Computed values

Y2CuAl (Amm2)
functional: r²SCAN
mean Bader basin volume (Y): 18.7 Å³
mean Bader basin volume (Cu): 28.1 Å³
mean Bader basin volume (Al): 27.9 Å³

LaPt2Si (Cmcm)
functional: r²SCAN
mean Bader basin volume (La): 20.6 Å³
mean Bader basin volume (Pt): 24.1 Å³
mean Bader basin volume (Si): 11.3 Å³

Rb3Pr2PmO6 (C2/m)
functional: r²SCAN shifted to the HSE06 gap
remark: 4f levels left out
onset of direct absorption at 1 per μm: 4.88 eV
calculated onset above band gap: 0.06 eV
onset of direct absorption at 10 per μm: 5.28 eV
direct absorption at 589 nm: 0.00 per μm
efficiency of an ideal solar cell 0.5 μm thick by direct absorption: 0.0 %

Ba2TiOF6 (Cc)
functional: r²SCAN
bulk modulus: 62 GPa

Zr10Ir3Pt3 (P-62m)
functional: r²SCAN
reflectance (450 nm): 49 %
reflectance (550 nm): 56 %
reflectance (633 nm): 56 %
reflectance (650 nm): 56 %

NaYSn2Cl8 (P2/m)
functional: r²SCAN+rVV10 shifted to the HSE06 gap
refractive index at long wavelengths: 1.93
electronic permittivity: 3.74
refractive index at 589 nm: 2.00
birefringence at long wavelengths: 0.016
birefringence at 589 nm: 0.025
Abbe number: 18

BaAu2Ga3 (C2/m)
functional: r²SCAN
energy of formation: -0.49 eV per atom

La3Ge4 (Cmcm)
functional: r²SCAN
mean Bader basin volume (La): 24.1 Å³
mean Bader basin volume (Ge): 27.2 Å³

ZrSe3 (P21/m)
functional: HSE06
calculated band gap: 1.04 eV
experimental value: optical gap = 1.2 eV (ZrSe3 type, optical absorption)

Gd2Cu2O2TeSe (P4mm)
functional: r²SCAN
mean Bader basin volume (Gd): 15.7 Å³
mean Bader basin volume (Cu): 13.8 Å³
mean Bader basin volume (O): 12.7 Å³
mean Bader basin volume (Te): 32.5 Å³
mean Bader basin volume (Se): 25.7 Å³

LaAu2Ga2 (P4/nmm)
functional: r²SCAN
shear modulus: 34.0 GPa
Young's modulus: 91.8 GPa
Poisson ratio: 0.35
density: 10.7 g/cm³
hydrostatic bulk modulus: 101 GPa
universal anisotropy index: 0.61

Sc8As3Te4Se (R-3m)
functional: r²SCAN
states at the Fermi level per eV per atom of its element (Sc 3d): 0.79
states at the Fermi level per eV per atom of its element (As 4s): 0.005
states at the Fermi level per eV per atom of its element (As 4p): 0.043
states at the Fermi level per eV per atom of its element (Te 5s): 0.004
states at the Fermi level per eV per atom of its element (Te 5p): 0.072
states at the Fermi level per eV per atom of its element (Se 4p): 0.040